Simulation summary

With LDA, we obtain for Nb2Pt3Co3 [P-4m2] (remark: doubtful: it includes the strain energy of another functional's geometry) an E_form of -0.45 eV/atom.
Calculations on Cd2Zn3S4Se [R3m, #160] with rev-vdW-DF2 yield an E_form of -0.78 eV/atom.
With PBEsol, we obtain for CsPbBr2I [Amm2, #38] an E_form of -1.32 eV/atom.
Calculations on In3Ga2AlAs6 [P3m1, #156] with PBEsol yield an E_form of -0.24 eV/atom.
Calculations on In2BP2As [Imm2] with LDA yield an E_form of -0.07 eV/atom.
With PBEsol, we obtain for In2GaBSb4 [Pm, #6] an E_form of 0.13 eV/atom.
Calculations on K2TaNbO6 [R3m] with LDA yield an E_form of -3.01 eV/atom.
With PBE, we obtain for B6Sb [R-3m] an E_form of 0.03 eV/atom.
Calculations on BaLa3As3S [P-6m2, #187] with PBEsol yield an E_form of -1.39 eV/atom.
With PET-OMAD-S (machine-learned potential), we obtain for Sn2Ge5Si5 [P1] an E_form of 0.08 eV/atom.
Calculations on Pb2HfTiO6 [P4/mmm, #123] with PBE yield an E_form of -2.42 eV/atom.
Calculations on ZrWO5 [I4mm] with PBEsol (remark: doubtful: it includes the strain energy of another functional's geometry) yield an E_form of -2.57 eV/atom.
With PBE, we obtain for V4OsSb2 [I4/mcm, #140] an E_form of -0.02 eV/atom.
With WC, we obtain for BiNbSi2 [P63mc, #186] (remark: doubtful: it includes the strain energy of another functional's geometry) an E_form of 0.69 eV/atom.
With PBE, we obtain for Co2PtGe [Fm-3m, #225] an E_form of 0.02 eV/atom.
Calculations on ordered MnSe0.5Te0.5 [P3m1, #156] with PBEsol (remark: not the ground state) yield an E_form of 0.01 eV/atom.
Calculations on PbSi4C3Ge2 [P3m1] with LDA yield an E_form of 0.09 eV/atom.
With LDA, we obtain for K2CdF2Cl2 [P4/mmm] (remark: doubtful: it includes the strain energy of another functional's geometry) an E_form of -2.21 eV/atom.
With PBEsol, we obtain for Ru3Ga [P63/mmc, #194] (remark: doubtful: it includes the strain energy of another functional's geometry) an E_form of 0.07 eV/atom.
Calculations on 21R-silicon carbide with PBEsol yield an E_form of -0.27 eV/atom. In experiments on SiC (phase not stated), the formation enthalpy is -15 kcal/mol (298 K).
Calculations on In3Al3P3Sb2As [P1, #1] with PBE+D4 (remark: doubtful: it includes the strain energy of another functional's geometry) yield an E_form of -0.24 eV/atom.
Calculations on CdSnGe2O4 [Cm] with PBE (remark: doubtful: it includes the strain energy of another functional's geometry) yield an E_form of -0.99 eV/atom.
With SevenNet-0 (machine-learned potential), we obtain for VMo2N3 [P-6m2, #187] an E_form of -0.63 eV/atom.
With PBE, we obtain for GaAlAsSb [R3m] (remark: doubtful: it includes the strain energy of another functional's geometry) an E_form of -0.26 eV/atom.
With MACE-MPA-0 (machine-learned potential), we obtain for Pb2ZnSe3 [I4/mmm] an E_form of -0.46 eV/atom.
Calculations on γ′-tetranickel nitride with PBEsol yield an E_form of 0.05 eV/atom.
Calculations on SnPt2S6 [P-31m, #162] with LDA (remark: doubtful: it includes the strain energy of another functional's geometry) yield an E_form of -0.55 eV/atom.
Calculations on Sc2MnFeO6 [Fm-3m] with r2SCAN (remark: doubtful: it includes the strain energy of another functional's geometry) yield an E_form of -2.28 eV/atom.
With PBEsol, we obtain for TaNb2P3 [Immm] an E_form of -0.65 eV/atom.
Calculations on TiPt3Si3Ge [Pm] with PBEsol yield an E_form of -0.62 eV/atom.
With PBE+U, we obtain for EuCoZn12 [Fm-3c, #226] an E_form of -0.16 eV/atom.
With PET-OMat-S (machine-learned potential), we obtain for TiPtAl2 [Pmc21, #26] an E_form of -0.61 eV/atom.